[HSE12s] orthorhombic VPd₆Cu₅ in Cmmm, (010) surface plane, 17.5 Å film (remark: doubtful: it includes the strain energy of another functional's geometry): surface energy = 1.24 J/m2
[MS-PBEl] tetragonal Rh₄CoAl₅ in P4/mmm, (101) surface plane, 11.6 Å film (remark: doubtful: it includes the strain energy of another functional's geometry): surface energy = 2.90 J/m2
[MACE-MPA-0 (machine-learned potential)] Sc2Mn3Ge in P63/mmc, (10-10) surface, 8.5 Å film: surface energy = 1.53 J/m2
[HSE06] Zr5TiZn6 in Cmmm, (010) surface, 20.7 Å film (remark: doubtful: it includes the strain energy of another functional's geometry): surface energy = 1.88 J/m2